Al6Si5 (space group R-3c), -2.4% biaxial strain in the (0001) plane, other dimensions held by r²SCAN+D3(BJ)-ATM -> E_strain 14.06 meV/atom, average in-plane stress (tensile positive) -5.160 GPa
AgNi7 (space group P4/mmm) by vdW-DF-cx -> magnetic moment 0.52 μ_B/atom
indium monotelluride-II, +1.2% biaxial strain in the (111) plane by rSCAN -> N(E) within ~0.2 eV of E_F 0.491 states/eV per atom, average Fermi velocity 9.273 10⁵ m/s, E_strain 1.731 meV/atom, average in-plane stress (tensile positive) 0.738 GPa
Mn4STe3 (space group R3m) by DFT-PBEsol (remark: not the ground state) -> V/N 27.2 Å^3/atom
Pb3Sc4O9 (space group R-3) by DFT-PBEsol -> formation energy per atom -2.59 eV per atom
TiAl3-type VPt3, +3% biaxial strain in the (100) plane, other dimensions held by MEAM (force field) (remark: without LO-TO splitting) -> highest phonon wavenumber at q = 0 (without LO–TO splitting) 252 1/cm
Cd2MgS2Te (space group Imm2) by DFT-r2SCAN (remark: without LO-TO splitting) -> highest phonon wavenumber at q = 0 (without LO–TO splitting) 319 1/cm
Y3Ag2Al (space group P-3m1) by DFT-HSE06 (remark: doubtful: it includes the strain energy of another functional's geometry) -> formation energy per atom -0.40 eV per atom